DFT results

crystal & symmetry & method & calculated E_g [eV] \\
\hline
TaK2FrTe4 & I-42m & HSE06 hybrid DFT & 1.9 \\